Computed values

Compound & System & Method & Remark & Result \\
\hline
C vacancy near the interface of SiO2 on the polar faces of 4H-SiC (model 3) & SiO2 on C-face 4H-SiC(000-1), interface 2, 3.2 Å deep in the 4H-SiC, site with 4 Si neighbours & HISS & one site in one model; a nearby site is lower; a lower state of another sort isn't counted; includes a wider rearrangement of the stack; involves a charge that breaks a bond of the interface's own; the same calculation in HSE06 missed its lab check & effective correlation energy U (charge +1) -0.45 eV \\
H_i near the interface of In0.5Ga0.5P grown pseudomorphically on GaAs(001) & 7.1 Å into GaAs from interface 1, bonded to 1 As + 1 Ga at charge +1 and to 1 Ga at charge -1 & HSE & one site in one model; this method missed its lab check & effective correlation energy U (charge 0) -0.86 eV \\
interstitial O atom in the vicinity of the a-Al2O3/a-In3GaZn2O8 interface & 6.2 Å from interface 2 inside amorphous In3GaZn2O8, coordinated by 1 In + 2 O in the +2 charge state and by 2 In + 1 Zn in the -2 state & HSE & one site in one model; the defect moves or rebonds away from this site; not converged with the cell's size; its depth differs with its charge; this method missed its lab check & effective correlation energy U (charge -1) -0.63 eV \\
interstitial Cl atom in the vicinity of the a-Al2O3/a-InGaZnO4 interface & in amorphous InGaZnO4, 0.9 Å from interface 1, coordinated by 1 Ga and 1 Zn in charge state +1 and by 1 Ga and 1 Zn in charge state -1 & HISS & one site in one model; includes a wider rearrangement of the stack; involves a charge at which the stack's own anions bond to each other; the defect moves or rebonds away from this site; not converged with the cell's size; the same calculation in HSE06 missed its lab check & effective correlation energy U (charge 0) -1.23 eV \\
hydrogen interstitial near the interface between orthorhombic Hf0.5Zr0.5O2(100) and amorphous SiO2 & depth 2.3 Å in o-Hf0.5Zr0.5O2 (from interface 1), 1 O neighbours at q = +1, 1 Si neighbours at q = -1 & HISS & one site in one model; the H stays a proton, with its electrons on the stack's own atoms; its depth differs with its charge; the same calculation in HSE06 missed its lab check & effective correlation energy U (charge 0) -3.55 eV \\
interstitial H near the interface of Al2O3 on Ge(001) & 0.9 Å into the amorphous Al2O3 from interface 1, the upper (001) face of Ge against Al2O3, bonded to 1 O at charge +1, bonded to 1 O at charge -1 & HISS & one site in one model; includes a wider rearrangement of the stack; the H stays a proton, with its electrons on the stack's own atoms; the same calculation in HSE06 missed its lab check & effective correlation energy U (charge 0) -0.41 eV \\
self-trapped holes (a peroxide at charge +2) in amorphous In-Zn oxide (In:Zn = 5:1) & on atoms within a few Å of an O site at the top of the valence band, originally bonded to In at 2.16 Å, In at 2.16 Å, In at 2.25 Å, In at 2.49 Å & r²SCAN & a learned potential made the glass; not checked against measurements, and a related check on crystals missed; a single hole may be bound too weakly; one site in one model; the holes would rather be in the valence band & effective correlation energy U -0.13 eV \\
In vacancy near the In-terminated InAs(001)/HfO2 interface & 6.7 Å into the InAs from interface 2, the lower cation-terminated (001) face of InAs against HfO2, at a site bonded to 4 As & HSE & one site in one model; the defect moves or rebonds away from this site; a broken-symmetry spin state; this method missed its lab check & effective correlation energy U (charge 0) -0.09 eV; effective correlation energy U (charge -1) -0.52 eV \\
O-vacancy defect near the Hf0.5Zr0.5O2(100) (orthorhombic)/Al2O3 (amorphous) interface & d = 5.1 Å from interface 2 into a-Al2O3, local coordination 3 × Al & HSE & one site in one model; a lower structure may be missing; this method missed its lab check & effective correlation energy U (charge +1) -0.22 eV \\
nitrogen vacancy (V_N) in the vicinity of the SiO2/GaN(1-100) interface & 3.3 Å from interface 1 on the GaN side, site with 4 Ga neighbors & r²SCAN & one site in one model; the same calculation in HSE06 missed its lab check & effective correlation energy U (charge +2) -0.02 eV; effective correlation energy U (charge +1) 2.38 eV; effective correlation energy U (charge 0) 0.13 eV \\
O2 interstitial in amorphous In-Zn oxide with a cation ratio of In:Zn = 2:1 & averaged over sites bordering voids & HISS & a learned potential made the glass; not checked against measurements, and a related check on crystals missed & effective correlation energy U 0.41 eV \\
an N vacancy near the interface of SiO2 on the polar faces of Al0.25Ga0.75N & 3.9 Å into the Al0.25Ga0.75N from interface 1, the metal face, (0001), of Al0.25Ga0.75N against SiO2, at a site bonded to 2 Al + 2 Ga & HISS & one site in one model; includes a wider rearrangement of the stack; not converged with the cell's size; an unsure charge correction; the same calculation in HSE06 missed its lab check & effective correlation energy U (charge +2) -0.10 eV \\